Calculated properties

Q: What does DFT-HSE06 give for Cd2Nb2O7 [C2/m, #12]?
A: The mass density is 5.080 g/cm^3, the average nearest-neighbor distance ⟨d_NN⟩ is 1.919 Å, the lattice constant a is 6.760 Å, the cell length b is 9.459 Å, the unit-cell parameter c is 5.447 Å and the lattice angle β of the conventional cell is 101.2 degrees.
Experiment gives Cd2Nb2O7 (cubic, Fd-3m) a density of 6.28 g/cm³ (298 K).